DFT results

A nearest-neighbor Ga_Si–Mg_Si pair in 4H-SiC (P6₃mc) (4H polytype, charge 0, spin 3/2, on the hexagonal site of Si and the quasi-cubic site of Si, about Cs symmetry, nucleus: Si with 4 C at 1.86 to 1.88 Å, 3.89 Å from the atom with the most spin, mean of 2 alike) was studied in HSE (remark: the isotropic part lacks core polarization), where its ²⁹Si Fermi contact term equals 9.12 MHz and its A_dip(²⁹Si) (A∥ = A_iso + 2A_dip) equals -0.37 MHz.
A nearest-neighbor Au_Si–Liᵢ pair in diamond cubic Si (Fd-3m) (charge +1, spin 3/2, about C3v symmetry, nucleus: Si with 3 Si at 2.34 Å and 1 Au at 2.42 Å, 2.42 Å from the atom with the most spin) was studied in HSE (remark: the ground state is unsure; the isotropic part lacks core polarization), where its ²⁹Si Fermi contact term equals -10.9 MHz and its A_dip(²⁹Si) (A∥ = A_iso + 2A_dip) equals -10.8 MHz.